## SiO2(101) (α-cristobalite, 4.9 single silanols/nm²), band of the Si-O stretch of OH bonded to Si (mixed with the motion of the slab's own bonds; the lower in wavenumber of 2 such; 2 modes per cell) at the reacting site before the step O-HfCl3* + O → O-HfOCl2* + Cl (earlier: HfCl4 binds at O-H and loses Cl as HCl), 1.6 nm² cell
DFT (PBEsol) results
remark: not checked against measurements; rough, from few k-points
IR band intensity per simulation cell (sum over both field directions parallel to the surface): 170 km/mol

## amorphous InGaZnO4 with 6.9 OH per nm², band of the bend of OH bonded to Ga and In (the lower in wavenumber of 2 such; one mode per cell) at the reacting site after the step O-GaMe2* + H2O → O-GaMe(OH)* + CH4 (earlier: GaMe3 binds at O-H and loses Me as CH4), 1.2 nm² cell
DFT (PBEsol) results
remark: not checked against measurements; one small patch, and a learned potential made the glass; the product may have lower forms
infrared intensity per cell for polarization perpendicular to the surface: 2.9 km/mol

## otherwise H-covered Si(001)-2×1, band of the antisymmetric Si-C stretch of C bonded to four Si (mixed with the rock of SiH3 bonded to C; the lower in wavenumber of 2 such; 2 modes per cell) at the reacting site after the step Si2H6(g) → SiH3* + SiH3* (at the two atoms of one dimer (bare Si and bare C)), 2.4 nm² cell
DFT (PBEsol) results
remark: not checked against measurements; the product may have lower forms; less sure, as it couples to atoms that were held
infrared intensity per cell for polarization perpendicular to the surface: 0.4 km/mol

## (0001) surface of β-Si3N4 bearing 6.0 NH2 and 6.0 NH per square nanometer, band of the wag of NH2 bonded to Hf and Si (the lower in wavenumber of 2 such; one mode per cell) at the reacting site after the step N-H* + N-HfCl3* → (N)2HfCl2* + HCl (earlier: HfCl4 binds at N-H and loses Cl as HCl), 1.5 nm² cell
r²SCAN+rVV10 results
remark: not checked against measurements; the product may have lower forms; less sure, as it couples to atoms that were held
infrared intensity per cell for polarization perpendicular to the surface: 8.6 km/mol

## HfO2(-111) (monoclinic, hydroxylated, terminal OH 2.3/nm², bridging OH 2.3/nm²), band of the bend of OH bonded to two Hf (mixed with the Hf-O stretch of OH bonded to two Hf; the lower in wavenumber of 2 such; one mode per cell) at the reacting site before the step O-HfCl3* + H2O → O-HfCl2(OH)* + HCl (earlier: HfCl4 binds at O-H and loses Cl as HCl), 1.3 nm² cell
rev-vdW-DF2 results
remark: not checked against measurements
infrared intensity per cell for polarization perpendicular to the surface: 16 km/mol

## clean Ru(0001) surface, band of the umbrella of CH3 bonded to N (one mode per cell) at the reacting site after the step NMe2* → MeN=CH2* + H* (earlier: NMe2 is adsorbed alone), 1.0 nm² cell
r²SCAN+rVV10 results
remark: not checked against measurements; the product may have lower forms
infrared intensity per cell for polarization perpendicular to the surface: 0.0 km/mol

## Ir(111) with a (2×2) O adlayer at quarter-monolayer coverage in fcc hollows, band of the skeletal bend at C bonded to three C and Ru (the 2nd highest in wavenumber of 4 such; one mode per cell) at the reacting site after the step Ru(EtCp)2 → C14H17Ru* + H* (Ru(EtCp)2 dissociates at a C-H bond of an ethyl's CH3), 1.0 nm² cell
rev-vdW-DF2 results
remark: not checked against measurements; the product may have lower forms
infrared intensity per cell for polarization perpendicular to the surface: 0.0 km/mol

## (10-10) surface of GaN with one NH2 group bonded to each outermost gallium and one hydrogen atom to each outermost nitrogen, band of the bend of NH bonded to three Ga (the higher in wavenumber of 2 such; one mode per cell) at the reacting site before the step N-H* + HfCl4 → N-HfCl3* + HCl, 1.0 nm² cell
rev-vdW-DF2 results
remark: not checked against measurements
infrared intensity per cell for polarization perpendicular to the surface: 0.0 km/mol

## bare TiN(100), band of the symmetric Si-C stretch of CH3 bonded to Si (one mode per cell) at the reacting site after the step SiMe3Cl → SiMe3* + Cl*, 1.2 nm² cell
DFT (PBEsol) results
remark: not checked against measurements; the product may have lower forms
infrared intensity per cell for polarization perpendicular to the surface: 0.0 km/mol